Computed values

harmonic transition-state theory on RPBE//rev-vdW-DF2 predicts that loss of the cyclo-CH2CHCHCHCHCH ligand from Ru(cyclo-CH2CHCHCHCHCH)(C6H6)* to the Ru(0001) surface, leaving Ru(C6H6)* (remark: an adsorbate's ring lies on the surface, and has nearly left its metal; the barrier may be far too high, as the path may not begin at the reactant's lowest pose) has a decadic logarithm of the forward rate coefficient in s⁻¹ at 200 °C of 12.5, a decadic logarithm of the forward rate coefficient in s⁻¹ at 300 °C of 12.8 and a decadic logarithm of the forward rate coefficient in s⁻¹ at 400 °C of 13.1.
harmonic transition-state theory on rev-vdW-DF2 gives Rh(hfac)(CO)2* → Rh(hfac)(CO)* + CO* on Rh(111) at 11.4 Al per nm² precoverage (1.57 nm² cell, hfac: hexafluoroacetylacetonate) (remark: this method missed its lab check on clean surfaces' barriers; the surface itself rearranges; it may split as it lands; the layer has a lower arrangement that the search missed; the search may have missed a lower arrangement of the layer; may be too fast, as any rise to the separated fragments isn't counted) a decadic logarithm of the forward rate coefficient in s⁻¹ at 200 °C of 6.6, a decadic logarithm of the forward rate coefficient in s⁻¹ at 300 °C of 7.6 and a decadic logarithm of the forward rate coefficient in s⁻¹ at 400 °C of 8.4.
harmonic transition-state theory on optB88-vdW//rev-vdW-DF2 predicts that the reaction Ir(C2H4)(acac)* → Ir(acac)* + C2H4* on Ir(100) (acac: acetylacetonate) (remark: the same calculation in rev-vdW-DF2 missed its lab check on barriers) has a decadic logarithm of the forward rate coefficient in s⁻¹ at 200 °C of -0.6, a decadic logarithm of the forward rate coefficient in s⁻¹ at 300 °C of 1.7, a decadic logarithm of the forward rate coefficient in s⁻¹ at 400 °C of 3.4 and a log10 k_b (s⁻¹ per site, unit coverages) at 300 °C of 1.6.
harmonic transition-state theory on rev-vdW-DF2 gives the reaction HfCp2NCl* + H* → HfCp2N* + HCl* on Hf/N-terminated HfN(100) (remark: this method missed its lab check on barriers; a much lower path may exist; only an estimate, as no saddle converged; a reactant or product has no intact minimum) a log10(k_f/s⁻¹) at 200 °C, per site at unit coverages of -22.6, a log10(k_f/s⁻¹) at 300 °C, per site at unit coverages of -16.3 and a log10(k_f/s⁻¹) at 400 °C, per site at unit coverages of -11.8.
harmonic transition-state theory on rev-vdW-DF2 predicts that the reaction MoO2(acac)2* → MoO2(acac)* + acac* on Mo(110) precovered with 5.7 CH3 per nm² (1.75 nm² cell, acac: acetylacetonate) (remark: this method missed its lab check on clean surfaces' barriers; only an estimate, as no saddle converged; may be too fast, as any rise to the separated fragments isn't counted) has a decadic logarithm of the forward rate coefficient in s⁻¹ at 200 °C of -4.1, a decadic logarithm of the forward rate coefficient in s⁻¹ at 300 °C of -1.0, a decadic logarithm of the forward rate coefficient in s⁻¹ at 400 °C of 1.2 and a log₁₀ of the reaction probability per gas-surface collision at 300 °C, without blocking by the layer of 0.0.
harmonic transition-state theory on optB88-vdW//rev-vdW-DF2 predicts that the splitting of adsorbed MoO2Br2 into adsorbed MoO2Br and one Br adatom on the Si-terminated (112) face of tetragonal MoSi2 precovered with bromine at an areal density of 6.5 atoms/nm² (1.24 nm² cell) (remark: the same calculation in rev-vdW-DF2 missed its lab check on clean surfaces' barriers; the surface itself rearranges; it may split as it lands; the layer has a lower arrangement that the search missed; no saddle, and the path may rise further; may be too fast, as any rise to the separated fragments isn't counted) has a decadic logarithm of the forward rate coefficient in s⁻¹ at 200 °C of 3.7, a decadic logarithm of the forward rate coefficient in s⁻¹ at 300 °C of 5.2 and a decadic logarithm of the forward rate coefficient in s⁻¹ at 400 °C of 6.3.